Compound; Space group; Functional; Result
Os4UB4; I4_1/acd; DFT-r2SCAN; density of states at the Fermi level 0.14 per eV per atom
Ba8Au2Ga; Cm; DFT-r2SCAN; calculated Eg 0.00 eV
trigonal dilithium hexafluorozirconate; -; GW (G₀W₀@r²SCAN); calculated Eg 11.59 eV
potassium hexachloromanganate(II); Im-3m; DFT-HSE06; calculated minimum direct band gap 5.07 eV
ordered Mg0.5Zn0.5Cu2Al; P4/mmm; DFT-r2SCAN; "mean Bader charge on magnesium atoms 1.60 e; mean Bader charge on copper atoms -1.03 e; mean Bader charge on zinc atoms 0.16 e; mean Bader charge on aluminum atoms 1.18 e"
CdBa2S2I2; I4/mmm; r²SCAN+rVV10; "magnitude of the I quadrupole coupling constant 55.4 MHz; highest I NQR frequency 16.6 MHz"
PdNiBi2O6; P2_1/c; r²SCAN+U; "hole band mass in a direction inclined at 12° to [001] 1.5 m_e; hole effective mass at 12 degrees from the direction perpendicular to the bc plane 4.5 m_e; hole effective mass along b 6.3 m_e"
Pb4Ti6Zr; R-3m; DFT-r2SCAN; volume 20.3 Å^3/atom
Ga2Mn3Dy3Si; P-62m; DFT-r2SCAN; bulk elastic modulus 78 GPa
Bi3B5O12; Pnma; r²SCAN+rVV10; "n(Bi 6s) per atom summed over filled states 1.8; occupied Bi 6s band center relative to the valence band maximum -8.05 eV; n(Bi 6p) per atom summed over filled states 1.3; occupied Bi 6p band center relative to the valence band maximum -3.63 eV; n(B 2p) per atom summed over filled states 1.1; occupied B 2p band center relative to the valence band maximum -5.65 eV"
VK2PN4; I-4; r²SCAN+SOC; "hole-band spin splitting 0.00 meV; spin splitting of the conduction band 34 meV"
Ag3Y2Sr; P4/mmm; DFT-r2SCAN; "Sr 4d partial density of states at the Fermi level per eV per Sr atom 0.75; Y 4d partial density of states at the Fermi level per eV per Y atom 1.06; Ag 4d partial density of states at the Fermi level per eV per Ag atom 0.064"
Al3Ir2Ti; Pmc2_1; DFT-r2SCAN; density of states at the Fermi level 0.20 per eV per atom
KSc3Cr2O8(OH)6; R-3m; DFT-r2SCAN; "⟨V_Bader⟩(K) 18.9 Å³; ⟨V_Bader⟩(Sc) 8.4 Å³; ⟨V_Bader⟩(Cr) 7.3 Å³; ⟨V_Bader⟩(O) 16.6 Å³; ⟨V_Bader⟩(H) 2.1 Å³"
NiCaSi; P2_13; DFT-r2SCAN; "interband ε2 at 0.5 eV 29; interband ε2 at 0.75 eV 43; interband ε2 at 1 eV 42; interband ε2 at 1.25 eV 22; interband ε2 at 1.5 eV 27; interband ε2 at 2 eV 20"
Na2FeCO7P; P2_1/m; DFT-HSE06; calculated minimum direct band gap 3.60 eV
Y2PoSe2; Immm; r²SCAN shifted to the HSE06 gap+SOC; "calculated offset of the absorption onset above the band gap 0.52 eV; photon energy hν at the 10 per micron onset of direct absorption 2.17 eV; α at 589 nm (direct transitions only) 4.8 per μm; limiting efficiency of a 0.5-micrometre-thick solar cell based on the direct absorption spectrum 14.6 %"
CsKSnS3; C2/m; r²SCAN+rVV10 shifted to the HSE06 gap; "long-wavelength index of refraction 1.99; high-frequency dielectric constant 3.95; RI at 589 nm 2.07; static electronic birefringence 0.105; Δn at 589 nm 0.120; Abbe number Vd 17"
CrGeWO6; P42nm; r²SCAN+U; electron band mass 3.90 m_e
ordered Rb2Se0.5S0.5; P4/mmm; r²SCAN+rVV10 shifted to the HSE06 gap; "photon energy hν at the 1 per micron onset of direct absorption 3.21 eV; calculated offset of the absorption onset above the band gap 0.38 eV; photon energy hν at the 10 per micron onset of direct absorption 3.76 eV; α at 589 nm (direct transitions only) 0.00 per μm; limiting efficiency of a 0.5-micrometre-thick solar cell based on the direct absorption spectrum 2.6 %"
CoCuTlCl4; I-4; DFT-HSE06; "calculated minimum direct band gap 2.95 eV; calculated energy gap including spin-orbit interaction 2.89 eV"
BiYLaAs; R3m; r²SCAN+rVV10; "reflectance at 450 nm 39 %; reflectance at 550 nm 35 %; reflectance at 633 nm 34 %; reflectance at 650 nm 35 %"
Tm2SmRb3S6; C2/m; r²SCAN+rVV10; volume 26.8 Å^3/atom
CuNi9Cr2; P4/mmm; DFT-r2SCAN; volume 10.9 Å^3/atom